First-principles data

1. aminated monoclinic HfO2(001) (bridging NH2: 3.8 nm⁻², bridging OH: 3.8 nm⁻²), surface Hf atom (bonded to 6 O, and to O of the adsorbate; 1.6 Å below the adsorbate-free surface's top heavy atom) beside reacted W(CO)6 (turned into C6H2NO6W (with NH2 from the slab, on Hf)), coverage 0.95 per nm²: r2SCAN ΔSCF on r2SCAN+rVV10 geometries (remark: its lab check passed, but had no case like this; the surface is metastable, as it has a lower form; other products may be lower; less sure for a transition metal in a compound) Hf 4f7/2 relative binding energy (substrate line set to zero) 0.03 eV, initial-state component of the Hf 4f7/2 binding energy shift with respect to the substrate line -0.03 eV, final-state (screening) contribution to the Hf 4f7/2 binding energy shift from the substrate line 0.06 eV
2. amorphous oxide with a metal composition of In:Ga:Zn = 5:1:3, In atom (bonded to 6 O; 3.86 Å from the defect) at an O vacancy with one H 2.5 Å away (charge -1; as H on metal; the missing O was bonded to 2 In, 1 Ga and 1 Zn; the metals nearest to the vacant site are In at 1.8 Å, In at 1.9 Å, In at 2.7 Å, In at 3.3 Å and Ga at 3.6 Å): r2SCAN (remark: not checked against measurements; a learned potential made the glass; it may ionize in a larger cell; metals trap two of the electrons, and in HSE06 such forms are almost never as stable as charge +1; without the cell's charged background, about 0.2 eV higher per unit of positive charge; with the core hole its sign may differ) ΔE_B(In 1s, initial state) with respect to the pristine-film In average 0.00 eV, initial-state ΔBE(In 1s) vs. the same atom without the defect -0.14 eV